{"formula": "[Co(C3H2O4)(OH)(H2O)3] species in an aqueous medium", "case": "octahedral, singlet, ligand bound by 2 carboxyl O; ligand, in any protonation state: malonate", "xc": "B3LYP-D4/C-PCM with no outer waters", "highest harmonic frequency [1/cm]": 3797}
{"formula": "zinc-blende SiGe", "sg": "F-43m", "case": "interstitial Mn, an ordered alloy, charge 0, spin 3/2, about C3v symmetry, nucleus: Si with 4 Ge at 2.40 Å, 4.59 Å from the atom with the most spin, mean of 6 alike", "xc": "HSE06", "remark": "the ground state is unsure; the isotropic part lacks core polarization", "eigenvalue of A(²⁹Si) closest to zero [MHz]": 3.06, "²⁹Si principal hyperfine coupling constant (intermediate in magnitude) [MHz]": 3.83, "largest-magnitude principal component of A(²⁹Si) [MHz]": 3.96}
{"formula": "elemental silver", "case": "Al_Ag–V_Ag, lowest-energy structure on the migration pathway", "xc": "PBEsol", "remark": "a rival form or path lies close; this method missed its lab check", "trace of the relaxation volume tensor [Å3]": -7.4}
{"formula": "hexagonal lanthana", "case": "F_O–V_O, charge -1, spin 1, on the O site with 6 La at a mean 2.73 Å and the O site with 4 La at a mean 2.39 Å, about Cs symmetry, nucleus: La with 6 O at 2.41 to 3.04 Å, with the most spin", "xc": "HSE06", "net spin within the atom's Voronoi cell [electrons]": 0.470, "PAW-sphere s spin population of the atom [electrons]": 0.007, "p-orbital spin population in the atom's PAW sphere [electrons]": 0.019, "d-orbital spin population in the atom's PAW sphere [electrons]": 0.162, "atomic f spin population ρf (PAW sphere) [electrons]": 0.021}
{"formula": "the reaction BHOC(CF3)(CHC(CF3)(O))* → BOC(CF3)(CHC(CF3)(O))* + H* on Ir(100)", "xc": "r²SCAN+rVV10//rev-vdW-DF2", "remark": "the same calculation in rev-vdW-DF2 missed its lab check; the saddle is mainly another motion than the bond's breaking", "activation energy (Ea) relative to the adsorbed reactant state [eV]": 0.09}
{"formula": "an O vacancy with added H near the interface of SiO2 on Si(001)", "case": "0.5 Å into the amorphous SiO2 from interface 1", "xc": "r²SCAN", "remark": "one site in one model; one charge is only metastable; the passivant doesn't stay bonded at the defect; its rebonding leaves an atom further out short of a bond; the same calculation in HSE06 missed its lab check", "(+3/+2) charge transition level above the Si VBM [eV]": -0.26, "(+3/+1) charge transition level above the Si VBM [eV]": -1.68, "(+2/+1) charge transition level above the Si VBM [eV]": -3.09}
{"formula": "a layer of atomic F on the Si-terminated PtSi(011) surface", "case": "axes b < a < c, 5.1 F atoms/nm²", "xc": "r²SCAN+rVV10 on rescaled rev-vdW-DF2 geometries", "remark": "the same calculation in rev-vdW-DF2 missed its lab check on pure metals", "⟨E_ads⟩ per F, reference HF(g) − ½ H2(g), negative if exothermic [eV]": -2.05}
{"formula": "elementary step Al(CH2CHCH2)I* + * → AlI* + CH2CHCH2* on Al-terminated NiAl(100)", "xc": "RPBE//rev-vdW-DF2", "remark": "the saddle has no imaginary mode on a rigid slab; the barrier may be too low, as DFT didn't follow the whole path", "activation energy (Ea) relative to the adsorbed reactant state [eV]": 0.28}
{"formula": "bixbyite indium(III) oxide", "sg": "Ia-3, No. 206", "case": "Mg_In–Zr_In, charge +1, spin 1/2, on the In site with 6 O at a mean 2.18 Å and the In site with 6 O at a mean 2.19 Å, about C1 symmetry, nucleus: In with 6 O at 2.12 to 2.32 Å, 4.82 Å from the atom with the most spin", "xc": "DD-PBE0 on HSE06 geometries", "remark": "the isotropic part lacks core polarization", "Fermi contact hyperfine parameter a of ¹¹⁵In [MHz]": -56.3, "anisotropic ¹¹⁵In hyperfine interaction constant b (A∥ = a + 2b) [MHz]": 1.52}
{"formula": "gas-phase dissociation Sc(NMe2)2(OH)⁻ → Sc(NMe2)2⁻ + OH", "xc": "ωB97M-V//ωB97X-D3(BJ)", "remark": "not checked against measurements", "reaction energy for dissociation at 0 K [eV]": 5.11}
{"formula": "magnesia", "case": "Tc_Mg defect, charge -1, atom: O with 5 Mg at 1.98 to 2.08 Å and 1 Tc at 2.25 Å, 2.2 Å from the defect", "xc": "HSE06 ΔSCF on r²SCAN geometries", "remark": "such values missed their lab check", "ΔEB(O 1s) relative to the perfect crystal [eV]": -0.59}
{"formula": "amorphous In-Ga-Zn-O (In:Ga:Zn = 4:1:1)", "case": "O atom (neighbours Ga at 1.85 Å (which has 3 O), Ga at 1.85 Å (4 O), In at 2.24 Å (6 O); 2.82 Å from the defect) at interstitial H (charge -1; as H on metal; nearest metals Ga at 1.6 Å, In at 2.0 Å, In at 3.1 Å, In at 3.3 Å and In at 3.4 Å)", "xc": "r²SCAN", "remark": "such values missed their lab check; a learned potential made the glass; usually not the lowest form at this charge; includes a lasting rearrangement of the glass", "¹⁷O QCC (C_Q) [MHz]": 6.47, "EFG tensor asymmetry": 0.63}
{"formula": "indium zinc oxide (amorphous, 1 In per 5 Zn)", "case": "Zn atom (bonded to 4 O; 3.07 Å from the defect) at interstitial H (charge -1; as H on metal; nearest metals Zn at 1.7 Å, Zn at 1.8 Å, Zn at 2.2 Å, Zn at 2.7 Å and Zn at 2.7 Å)", "xc": "LAK on r²SCAN geometries", "remark": "such values missed their lab check; a learned potential made the glass; usually not the lowest form at this charge", "zinc-67 quadrupolar coupling C_Q [MHz]": -6.6}
{"formula": "hydroxylated anatase TiO2(001), with 4.7 terminal OH per nm²", "case": "surface O atom (bonded to Ti, and to Ti of the adsorbate; 0.3 Å above the adsorbate-free surface's top heavy atom) beside the adsorbed product of the step O-Ti(OEt)3* + H2O → O-Ti(OH)(OEt)2* + EtOH (earlier: Ti(OEt)4 monomer binds at O-H and loses OEt as EtOH), coverage 0.78 per nm²", "xc": "r²SCAN ΔSCF on r²SCAN+rVV10 geometries", "remark": "its lab check passed, but had no case like this; the real surface's full reconstruction is left out; the product may have lower forms", "O 1s BE (vs. E_vac of the adsorbate-free surface, one-point calibration to experiment) [eV]": 535.34, "O 1s BE shift from the substrate signal [eV]": -0.31, "initial-state contribution to the O 1s core-level shift relative to the substrate peak [eV]": -0.56, "O 1s final-state shift vs. the substrate line [eV]": 0.25}
{"formula": "initial complex formed between Ni(OH)Cl and H2O in the gas phase before protolytic cleavage to Ni(OH)2 and HCl", "case": "spin triplet", "xc": "ωB97X-D3(BJ)", "relative entropy at 298 K and 1 bar (vs. separated reactants) [J/(mol K)]": -129.6, "Hirshfeld group charge Q of the atoms originating from the first reactant [e]": -0.21, "total spin population on the atoms of the first reactant": 1.95}
{"formula": "N_2O≡Si• dangling bond with added S, near the Si4O5N2/Si(001) interface", "case": "4.1 Å from interface 1 on the amorphous Si4O5N2 side", "xc": "HSE06", "remark": "one site in one model; the passivant also bonds to other atoms", "total spin magnetic moment (q = -1) [μ_B]": 0.00, "shortest bond length of the S atom, to Si, charge state -1 [Å]": 2.116, "intrinsic atomic orbital charge, S atom, q = -1 [e]": -0.48}